First-principles data

Within r2SCAN, Ca2Pd4Zn3 (space group Cmce) is found to have an interband ε2 (0.5 eV) of 103, an interband ε2 (0.75 eV) of 67, an interband ε2 (1 eV) of 43, an interband ε2 (1.25 eV) of 29, an interband ε2 (1.5 eV) of 21 and an interband ε2 (2 eV) of 13.
Rh7Sn3 (space group C2/m) was studied in r2SCAN, where its plasma frequency equals 2.76 eV, its rms Fermi velocity equals 2.83 ×10⁵ m/s, its resistivity times mean free path equals 19.8 ×10⁻¹⁶ Ω m², its lowest plasma frequency equals 2.39 eV, its highest plasma frequency equals 2.94 eV and its resistivity times mean free path along best axis equals 17.4 ×10⁻¹⁶ Ω m².